Computed values

Q: What does Boltzmann equation in r2SCAN, with Be's mass set to 24.3 give for the zinc beryllium oxide ZnBeO2 [I-42d] (temperature: 300, mass of: Be, mass: 24.3)?
A: The directionally averaged κL at 300 K from the r2SCAN phonon BTE with one element's mass altered is 25.97 W/m·K, the largest eigenvalue of κ_lat (r2SCAN, phonon BTE, T = 300 K, one element's mass altered) is 27.94 W/m·K, the lattice thermal conductivity along the least conductive direction at 300 K (BTE, r2SCAN, one element's atomic mass modified) is 22.03 W/m·K, the lattice thermal conductivity anisotropy κ_max/κ_min at 300 K with one element's mass changed (BTE, r2SCAN) is 1.27, the mean phonon thermal conductivity of the isotopically pure crystal at 300 K from the Boltzmann transport equation in r2SCAN, with the mass of one element altered is 27.32 W/m·K and the average frequency-normalised phonon broadening at 300 K from Boltzmann transport in r2SCAN with a modified mass for one element is 0.90 %.

Task: estimate the r2SCAN result for the barium indium oxide Ba4In2O7 [P2_1/c].
Answer: density 6.24 g/cc, signed distance to the hull of all other phases (positive above) 30 meV per atom and cohesive energy 4.96 eV per atom

Q: What does HSE06, with r2SCAN's spin-orbit correction give for monazite-type lead(II) selenate?
A: The theoretical absorber energy bandgap (Eg) in the photodiode is 4.77 eV.

Q: What does r2SCAN give for intermetallic Ti5VCo4 [P4/mmm]?
A: The enthalpy of formation is -0.31 eV per atom.